First-principles data

amorphous HfO2 with a surface fluorine density of 6.7 nm⁻², C atom (bonded to 2 H, C and Al, and to Hf of the surface) of intact adsorbed AlEt3, coverage 0.84 per nm² by r2SCAN ΔSCF on r2SCAN+rVV10 geometries (remark: its lab check passed, but had no case like this; one small patch, and a learned potential made the glass; the surface is metastable, as it has a lower form) -> C 1s binding energy (referenced to the vacuum level of the adsorbate-free surface, calibrated to one measured line) 289.19 eV